First-principles data

compound	space group	system	theory	valence band maximum below the vacuum level [eV]
ordered Sc0.5In0.25Al0.25N	P4mm	(110) face, t_film = 11.1 Å	rev-vdW-DF2	4.21